Simulation summary

amorphous Hf0.5Zr0.5O2 on an amorphous SiO2 substrate, Zr atom (bonded to 6 O at 1.95 to 2.22 Å; 1.3 Å into the amorphous Hf0.5Zr0.5O2 from the interface) in a stack by HSE06 ΔSCF (remark: atoms' shifts narrowly missed their lab check; one small model of the interface) → Zr 3d core-electron binding energy shift (ΔCEBE), with the a-Hf0.5Zr0.5O2 interior average set to zero -0.14 eV
monoclinic O2Zr, pair made of an O self-interstitial and Cl at the O position, charge +1, on the O site with 3 Zr at 2.05 to 2.16 Å, atom: Zr with 6 O at 2.03 to 2.32 Å and 1 Cl at 2.45 Å, 2.5 Å from the defect by HSE06 ΔSCF on r2SCAN geometries (remark: such values missed their lab check, which had only other elements) → Zr 3d core-level shift relative to the perfect crystal 0.25 eV
HfO4Zr [Pc, no. 7], Zr vacancy, polar orthorhombic phase, Hf and Zr in alternate (001) planes, charge -2, atom: Zr with 6 O at 2.00 to 2.27 Å, 3.8 Å from the defect by PBEsol ΔSCF on r2SCAN geometries (remark: such values missed their lab check, which had only other elements) → Zr 3d core-level shift relative to the perfect crystal -0.20 eV